Simulation summary

When trigonal SrMg2As2 [P-3m1] (without spin polarization) is calculated with r2SCAN meta-GGA, the shear modulus is 40 GPa and the Young's modulus is 95 GPa.
When tetragonal KRh2P2 [I4/mmm] is calculated with r2SCAN meta-GGA, the shear modulus is 37 GPa and the Young's modulus is 92 GPa.
When columbite TiO2 is calculated with r²SCAN+U, the shear modulus is 98 GPa and the Young's modulus is 258 GPa. Experimentally, TiO2 (phase not stated) has a shear modulus of 111 GPa. Experimentally, TiO2 (rutile, P42/mnm) has a Young's modulus of 283 GPa (ceramic).
We ran r2SCAN meta-GGA on cubic double perovskite Ba2MgWO6 and found that its shear modulus is 82.1 GPa and its Young's modulus is 205 GPa.
When tetragonal GeO2 [I4_1/amd] (without spin polarization) is calculated with r²SCAN+U, the shear modulus is 100 GPa and the Young's modulus is 257 GPa. In experiments on GeO2 (amorphous, vitreous), the Young's modulus is 43.3 GPa (298 K). In experiments on GeO2 (rutile structure, P42/mnm), the shear modulus is 150.8 GPa (298 K, isotropic average).
When monoclinic Mn4Pt [C2/m] is calculated with r2SCAN meta-GGA, the shear modulus is 61 GPa and the Young's modulus is 154 GPa.
When cubic Co2VGe [Fm-3m] is calculated with r2SCAN meta-GGA, the shear modulus is 90 GPa and the Young's modulus is 239 GPa.
When hexagonal GdZnSi [P6_3/mmc] is calculated with r2SCAN meta-GGA, the shear modulus is 64 GPa and the Young's modulus is 156 GPa.
We ran DFT (PBE) on tetragonal NdPtCuGe2 [P4/nmm] and found that its shear modulus is 41 GPa and its Young's modulus is 109 GPa.
When cubic Rh3Sb [Pm-3m] is calculated with r2SCAN meta-GGA, the shear modulus is 113 GPa and the Young's modulus is 291 GPa.
When AgAuHgP2 [Cmcm] is calculated with r²SCAN+rVV10, the shear modulus is 21 GPa and the Young's modulus is 58 GPa.
When tetragonal Co7Pd [P4/mmm] is calculated with r2SCAN meta-GGA, the shear modulus is 78 GPa and the Young's modulus is 206 GPa.